First-principles data

1. B20 MnSi, (110) biaxial strain, ε = +1%: AM05 density of states N(E) averaged over approximately EF ± 0.2 eV 0.724 states/eV per atom, spin polarisation of the electronic states near the Fermi level -35.69 %, highest spin moment of any atom 0.984 μB [measured: unstrained MnSi (B20, P213): ordered moment = 0.4 μB (for Mn, approximate, helical ordered state)]